Calculated properties

r2SCAN predicts that the (10-14) face of rhombohedral ZrUC2 (space group R-3m) has a work function of 2.54 eV.
r2SCAN+rVV10 predicts that the (01-12) face of rhombohedral K2Si (space group R-3m) has a work function of 2.13 eV.
r2SCAN predicts that the (01-12) face of γ-Ni31Si12 (non-spin-polarized) has a work function of 4.81 eV.
r2SCAN gives the (310) face of orthorhombic HgAu2Eu (space group Cmcm) a work function of 4.31 eV.
r2SCAN predicts that the (013) surface of BaIn2 (space group Imma) has a work function of 2.17 eV.
r2SCAN gives the (130) face of orthorhombic Ni7Ca2P4 (space group Pmn21) (non-spin-polarized) a work function of 4.04 eV.
r2SCAN gives the (110) surface of Co2AlGe (space group Fm-3m) a work function of 4.67 eV.
r2SCAN predicts that the (10-12) face of hexagonal Sn4Zr5 (space group P63/mcm) has a work function of 3.75 eV.
r2SCAN predicts that the (111) face of antiperovskite PdFe3N has a work function of 5.18 eV.
r2SCAN gives the (0001) face of hexagonal Ti2CBi (space group P63/mmc) a work function of 4.90 eV.
r2SCAN gives the (11-21) face of hexagonal Au5Ba (space group P6/mmm) a work function of 3.75 eV.
r2SCAN predicts that the (10-10) face of trigonal In3Ir2 (space group P-3m1) has a work function of 4.18 eV.
r2SCAN gives the (116) face of tetragonal Fe2YSi2 (space group I4/mmm) a work function of 3.99 eV.
r2SCAN predicts that the (130) face of orthorhombic Pt2Pd3Sb (space group Cmmm) has a work function of 4.89 eV.
r2SCAN gives the (111) face of fluorite-type CoSi2 (non-spin-polarized) a work function of 5.25 eV. When CoSi2 (Fm-3m) is measured, the work function is 4.4 eV (approximate mid-value of reported values).
PBEsol gives the (01-12) surface of HfNi6Si4 (space group R-3m) (no spin) a work function of 4.45 eV.
r2SCAN gives the (221) surface of Ni3Si (space group Pm-3m) (no spin) a work function of 4.76 eV.
r2SCAN gives the (01-12) face of trigonal Cu2Rh (space group P-3m1) a work function of 4.72 eV.
r2SCAN gives the (10-10) face of hexagonal TiThGe3 (space group P63/mmc) a work function of 4.07 eV.
r2SCAN+rVV10 gives the (211) face of antiperovskite AuCa3N a work function of 2.57 eV.
r2SCAN gives the (001) face of orthorhombic Co2VB4 (space group Immm) (non-spin-polarized) a work function of 5.12 eV.
r2SCAN gives the (110) face of tetragonal AgPt4 (space group I4/m) a work function of 4.80 eV.
r2SCAN gives the (10-14) face of rhombohedral PdNi8Mg2Pr (space group R-3m) a work function of 3.95 eV.
r2SCAN gives the (101) face of monoclinic TaTi5C5 (space group C2/m) a work function of 3.90 eV.